Calculated properties

We ran DFT (PBEsol) on TaMgO3 [#221] and found that its D(E) averaged from about 0.2 eV below to about 0.2 eV above EF is 0.295 states/eV per atom.

When RuTiSr2O6 [#123] (-3% biaxial strain in the (001) plane) is calculated with optB88-vdW, the D(E) averaged from about 0.2 eV below to about 0.2 eV above EF is 0.453 states/eV per atom, the total energy per atom referenced to zero strain is 27.52 meV/atom and the average in-plane stress (tensile positive) is -12.35 GPa.

We ran optB88-vdW on RuMoSi [#216] and found that its D(E) averaged from about 0.2 eV below to about 0.2 eV above EF is 0.174 states/eV per atom and its ⟨vF⟩ is 3.494 10⁵ m/s.

We ran PW91 on AlCuCo [#216] (+1% biaxial strain in the (111) plane) and found that its D(E) averaged from about 0.2 eV below to about 0.2 eV above EF is 1.096 states/eV per atom, its ⟨vF⟩ is 2.489 10⁵ m/s, its spin polarization near EF is -50.61 % and its max. atomic spin moment ms is 0.906 μB.

When ordered SnS1.5Se0.5 [#6] (on the lattice of W2S3Se) is calculated with vdW-DF2, the D(E) averaged from about 0.2 eV below to about 0.2 eV above EF is 0.401 states/eV per atom.

We ran PBE+D3(BJ) on copper antimony diselenide (CuSbSe2) [#31] and found that its D(E) averaged from about 0.2 eV below to about 0.2 eV above EF is 0.302 states/eV per atom.

We ran DFT (PBE) on NbPbS2 [P63/mmc] (remark: doubtful) and found that its D(E) averaged from about 0.2 eV below to about 0.2 eV above EF is 0.387 states/eV per atom.

When Ni3PdSi4 [#6] (on the lattice of PdNi3Ge4) is calculated with DFT (LDA), the D(E) averaged from about 0.2 eV below to about 0.2 eV above EF is 0.302 states/eV per atom.

When ordered W0.5Mo0.5 [#166] (on the lattice of NbMo) is calculated with DFT (PBE), the D(E) averaged from about 0.2 eV below to about 0.2 eV above EF is 0.771 states/eV per atom.

We ran RPBE on YTiSi [P4/nmm] and found that its D(E) averaged from about 0.2 eV below to about 0.2 eV above EF is 1.047 states/eV per atom.

When Co2Nb [#227] is calculated with RPBE, the D(E) averaged from about 0.2 eV below to about 0.2 eV above EF is 1.551 states/eV per atom.

When Y2AlSi2 [Immm] is calculated with DFT (LDA), the D(E) averaged from about 0.2 eV below to about 0.2 eV above EF is 0.482 states/eV per atom.